Calculated properties

Compound, Case, Method, Remark, Proportion of the band due to the named motion [%]
"β-Si₃N₄(0001) (NH₂: 6.0 nm⁻², NH: 6.0 nm⁻²)", "band of the Mo-N stretch of N bonded to two C and Mo (mixed with the skeletal bend at C bonded to three C and N; the lower in wavenumber of 2 such; one mode per cell) at the reacting site after the step N-H* + Mo(NtBu)2(NMe2)2 → N-Mo(NtBu)2(NMe2)* + HNMe2, 1.5 nm² surface cell", r2SCAN+rVV10, "the product may have lower forms; less sure, as it couples to atoms that were held", 20
(101) surface of α-cristobalite SiO₂ with 4.9 Q³ silanols/nm², "band of the rock of CH2 bonded to C and Zn (mixed with the rock of CH3 bonded to C; one mode per cell) at the reacting site after the step Hf-O-H* + ZnEt2 → Hf-O-ZnEt* + C2H6 (earlier: HfCl4 binds at O-H and loses Cl as HCl, then H2O replaces the grafted group's Cl with OH, releasing HCl (three times)), 1.6 nm² surface cell", r2SCAN+rVV10, the product may have lower forms, 68
2×1-reconstructed (100) face of silicon with one hydrogen atom chemisorbed on every dimer atom, "band of the antisymmetric Mo-Cl stretch of Cl bonded to Mo (mixed with the motion of the slab's own bonds; 2 modes per cell) at the reacting site after the step Si-H* + MoOCl4 → Si-MoOCl3* + HCl, 1.2 nm² surface cell", r2SCAN+rVV10, "the product may have lower forms; less sure, as it couples to atoms that were held", 52